Calculated properties

Crystal	Symmetry	System	Theory	Remark	Result
rhombohedral Ag₆SiCrO₈	R3	-	DFT (PBE)	doubtful	hole mass (harmonic mean over directions) 5.334 m_e
PtPdS4	-	sheet, -1.5% biaxial strain in its plane	DFT (PBE)	doubtful	hole mass (harmonic mean over directions) 2.410 m_e
monoclinic ordered WSe₁.₅S₀.₅	Cm	biaxially strained by +1.5% in the (100) plane	r2SCAN+rVV10	-	hole mass (harmonic mean over directions) 0.735 m_e; energy relative to the unstrained cell 6.845 meV/atom; mean in-plane stress, positive in tension 3.614 GPa
rhombohedral MgCdSn₂O₆	R3	-	PBE+D3(BJ)	-	hole mass (harmonic mean over directions) 2.227 m_e
orthorhombic ordered Si₀.₇₅Ge₀.₂₅O₂	Pmmm	uniaxially strained by +0.5% along [100]	r2SCAN meta-GGA	-	hole mass (harmonic mean over directions) 1.260 m_e; energy relative to the unstrained cell 0.319 meV/atom; uniaxial stress, positive in tension 2.904 GPa
triclinic CdSc₂S₄	P1	-	DFT (PBE)	doubtful	hole mass (harmonic mean over directions) 1.422 m_e
monoclinic Li₅SbO₅	C2/m	-	r2SCAN meta-GGA	-	hole mass (harmonic mean over directions) 1.388 m_e
ScInN2	C2	-	DFT (PBE)	doubtful	hole mass (harmonic mean over directions) 1.536 m_e
trigonal CuSbPCl	P3m1	-	DFT-LDA	-	hole mass (harmonic mean over directions) 0.609 m_e
tetragonal LaGe₂TaO₈	I-4m2	-	rSCAN	doubtful	hole mass (harmonic mean over directions) 0.874 m_e
defect chalcopyrite zinc gallium sulfide	-	biaxially strained by -2% in the (001) plane	DFT (PBEsol)	-	hole mass (harmonic mean over directions) 0.397 m_e; energy relative to the unstrained cell 4.058 meV/atom; mean in-plane stress, positive in tension -1.510 GPa
orthorhombic TiWO₅	Pmc2₁	-	WC	doubtful	hole mass (harmonic mean over directions) 1.629 m_e
monoclinic Bi₂TiWO₈	C2	uniaxially strained by +2.4% along [010]	DFT (PBE)	-	hole mass (harmonic mean over directions) 0.765 m_e; energy relative to the unstrained cell 1.364 meV/atom; uniaxial stress, positive in tension 1.585 GPa
tetragonal Sr₂HfPbO₆	I4/m	-	PW91	doubtful	hole mass (harmonic mean over directions) 2.885 m_e
Si2GeN4	P21/m	+2.4% biaxial strain in the (100) plane	GFN1-xTB (tight binding)	-	hole mass (harmonic mean over directions) 2.247 m_e; energy relative to the unstrained cell 12.88 meV/atom; mean in-plane stress, positive in tension 7.118 GPa
tetragonal AlBN₂	P-4m2	biaxially strained by -1% in the (110) plane	DFT (PBEsol)	-	hole mass (harmonic mean over directions) 0.708 m_e; energy relative to the unstrained cell 2.429 meV/atom; mean in-plane stress, positive in tension -4.720 GPa
monoclinic La₂SO₆	C2/c	biaxially strained by -0.8% in the (010) plane	DFT (PBE)	doubtful	hole mass (harmonic mean over directions) 3.158 m_e
beta-NaFeO2-type zinc germanium dinitride	-	biaxially strained by +3% in the (001) plane	DFT-LDA	-	hole mass (harmonic mean over directions) 0.404 m_e; energy relative to the unstrained cell 24.55 meV/atom; mean in-plane stress, positive in tension 11.15 GPa
BaTiO2S	Pm	-1.6% uniaxial strain along [010]	DFT (PBE)	-	hole mass (harmonic mean over directions) 0.721 m_e; energy relative to the unstrained cell 1.371 meV/atom; uniaxial stress, positive in tension -1.453 GPa
monoclinic ordered Mg₀.₂₅Zn₀.₇₅O	Cm	-	PW91	-	hole mass (harmonic mean over directions) 0.691 m_e
orthorhombic SnGe₂SiO₈	Imm2	-	DFT-LDA	-	hole mass (harmonic mean over directions) 1.282 m_e
cubic ZrOS (zirconium oxide sulfide)	P2₁3	biaxially strained by +2.25% in the (001) plane	DFT (PBE)	-	hole mass (harmonic mean over directions) 0.672 m_e
monoclinic Mg₃Al₂N₄	C2/c	-	revTPSS	doubtful	hole mass (harmonic mean over directions) 0.737 m_e
orthorhombic WO₂Cl₂ (tungsten dioxydichloride)	Pmc2₁	uniaxially strained by -3% along [100], zero transverse strain	r2SCAN+rVV10	doubtful	hole mass (harmonic mean over directions) 1.573 m_e
SrAl2SnO6	I-42m	-	r2SCAN meta-GGA	-	hole mass (harmonic mean over directions) 1.271 m_e
trigonal Al₂BN₃	P3m1	P = 2 GPa	r2SCAN meta-GGA	-	hole mass (harmonic mean over directions) 0.802 m_e
calomel (dimercury dichloride)	-	-	LDA (VWN)	-	hole mass (harmonic mean over directions) 1.191 m_e
orthorhombic CsCuO₂	Cmcm	biaxially strained by +1.5% in the (001) plane	TPSS	doubtful	hole mass (harmonic mean over directions) 2.328 m_e
tetragonal TlInClBr	P4mm	uniaxially strained by +2% along [001], zero transverse strain	DFT (PBE)	-	hole mass (harmonic mean over directions) 0.479 m_e; energy relative to the unstrained cell 0.568 meV/atom; uniaxial stress, positive in tension 0.277 GPa
tetragonal GaAlO₃	I4/mcm	-	DFT-LDA	-	hole mass (harmonic mean over directions) 1.332 m_e
α-quartz SiO2	P3221	-1.2% biaxial strain in the (0001) plane	PBEsol+D3(BJ)	doubtful	hole mass (harmonic mean over directions) 3.136 m_e
Cd2ZnTe3	Cmc21	+1% biaxial strain in the (010) plane	DFT (PBEsol)	-	hole mass (harmonic mean over directions) 0.173 m_e; energy relative to the unstrained cell 1.205 meV/atom; mean in-plane stress, positive in tension 0.692 GPa